According to DD-r2SCANH, tetragonal SiS2 (I-42d) has a theoretical band gap E_g of 4.63 eV.
At the r2SCAN+U level, triclinic Cu2Mg(PO4)2 (P1, triclinic) shows a volume per atom of 10.9 Å3/atom.
According to r2SCAN+U, KMn3O6 (C2/c) has a density ρ of 3.51 g cm⁻³ and an energy relative to the most stable decomposition products of 8 meV per atom.
At the r2SCAN level, rhombohedral Sc4ZnGa3 (R-3m, rhombohedral) shows a r2SCAN electron-phonon resistivity at room temperature in the lowest-resistivity direction, including any SOC correction of 19.61 μΩ-cm.
According to PBEsol, tetragonal Y2BiO2 (I4/mmm, tetragonal) has a theoretical band gap E_g of 0.00 eV. Measurements on Y2BiO2 (I4/mmm) find a band gap of 0 eV (a metal, no gap).
According to r2SCAN, CaCuBi (P63/mmc) has a volume per atom of 24.8 Å3/atom.
According to PBE0, monoclinic LiYMgWO6 (P21, monoclinic) has a formation enthalpy of -2.78 eV/atom.
At the r2SCAN level, trigonal NaMn3S6 (P-3m1, trigonal) shows a density ρ of 3.38 g cm⁻³, an energy relative to the most stable decomposition products of 46 meV per atom, an atomization energy per atom of 3.73 eV/atom and a DOS at E_F of 0.31 per eV per atom.
At the phonons at Γ and the response to a field (r2SCAN+rVV10) level, hexagonal ordered GaSe0.75S0.25 (P63mc, hexagonal) shows a static dielectric constant ε_s (AMSET input) of 8.7 and an effective energy of the polar optical phonons of 34 meV.
According to r2SCAN, the (105) facet of tetragonal DyFe2Si2 (I4/mmm, tetragonal) has a γ_surf of 1.88 J/m^2.
At the r2SCAN's bands fitted to HSE06's (with spin-orbit coupling) level, orthorhombic CuMgInTe3 (C2221, orthorhombic) (temperature: 600, bands: hse06, carriers: holes, doping: 19) shows an E_g of the adopted band structure in HSE06 with spin-orbit interaction of 1.23 eV.
According to r2SCAN+rVV10, orthorhombic CaPb3Te4 (Cmmm, orthorhombic) has a bulk modulus B_0 of 44 GPa.
At the r2SCAN level, the (110) facet of cubic Fe2CoAl (F-43m, cubic) shows an electron work function of 4.72 eV.
At the r2SCAN+rVV10, with independent particles level, hexagonal InMo3Se3 (P63/m, hexagonal) shows a film extinction coefficient at 193 nm of 2.39 and a thin-film refractive index (n) at λ = 193 nm of 1.21.
At the HSE06 level, monoclinic ordered BeTe0.6Se0.4 (C2, monoclinic) shows a theoretical band gap E_g of 2.83 eV.
At the r2SCAN+rVV10, with independent particles level, tetragonal PdInSn2 (P4/mmm, tetragonal) shows a film extinction coefficient at 365 nm of 3.64 and a thin-film refractive index (n) at λ = 365 nm of 1.51.
According to AMSET without the carriers' screening of phonons (r2SCAN's bands fitted to HSE06's, with spin-orbit coupling), chalcopyrite AgGaSe2 has an AMSET-calculated electron mobility μ_e at 600 K of 218 cm2/V·s, a S (AMSET, n_e = 10¹⁹ cm⁻³, T = 600 K) of -146 μV/K, a second-best-axis μ_n at 600 K computed with AMSET of 205 cm2/V·s, an electron POP scattering rate at 600 K (undoped crystal) of 54.5 per ps, a Fröhlich scattering fraction for electrons in the impurity-free crystal at 600 K of 94 % and an n-type power factor anisotropy at 600 K (AMSET, best-axis peak over worst-axis value at the same doping) of 1.0.
According to r2SCAN+rVV10, brownmillerite Sr2In2O5 (Ima2, orthorhombic) has a bulk modulus B_0 of 114 GPa.
According to r2SCAN, Cu3Ta2O8 (P-1) has a net spin moment of 0.00 μ_B/atom.
According to r2SCAN, rhombohedral HgGa4As4S (R3m, rhombohedral) has a r2SCAN Boltzmann-transport lattice thermal conductivity κ_l along the best-conducting direction at room temperature of 8.05 W m⁻¹ K⁻¹.
According to r2SCAN, rhombohedral Ca2Pt3O8 (R-3m, rhombohedral) has a lattice contribution to the thermal conductivity along a at room temperature (Boltzmann transport, r2SCAN functional) of 32.26 W m⁻¹ K⁻¹, a lattice thermal conductivity along the b axis at room temperature (BTE, r2SCAN) of 32.26 W m⁻¹ K⁻¹, a lattice thermal conductivity κ_L in the c direction at room temperature from the phonon BTE with the r2SCAN functional of 16.08 W m⁻¹ K⁻¹, a phonon MFP at 50% of cumulative κ_L at room temperature from the Boltzmann transport equation with r2SCAN of 117.0 nm, an isotropic average of the lattice thermal conductivity tensor at room temperature without isotopic disorder (phonon Boltzmann equation, r2SCAN meta-GGA) of 27.16 W m⁻¹ K⁻¹ and a four-phonon scattering fraction for heat-carrying modes at room temperature from the Boltzmann transport equation with r2SCAN of 2.8 %.
According to r2SCAN, monoclinic Sc2GeTe4 (C2/m, monoclinic) (temperature: 300, grain: 50) has a lattice thermal conductivity κ_L in the c direction at room temperature from the phonon BTE with the r2SCAN functional of 0.90 W m⁻¹ K⁻¹ and a κ_L/κ_L,bulk for a grain size of 50 nm (r2SCAN, 300 K) of 79 %.
At the r2SCAN level, triclinic Ca2Nb2O7 (P-1, triclinic) shows a bulk modulus B_0 of 65 GPa.
According to r2SCAN, lithium niobite (LiNbO2) (gap: own, wavelength: 589, thickness: 500) has a theoretical blueshift of the optical absorption onset from the electronic band gap of 0.00 eV, a theoretical E_P at the smallest direct gap of 3.06 eV, a refractive index at 589 nm of 3.13 and a refractive-index anisotropy at 589 nm of 1.360.